Formula, Space group, Case, Functional, ⟨dNN⟩ [Å], Vertical distance between the film's topmost and bottommost nuclei [Å], Minimum interatomic distance [Å]
Ga2AlP2Sb (11-20), P3m1, 4.1 Å thick film, DFT-PBE, 2.371, 3.102, 2.308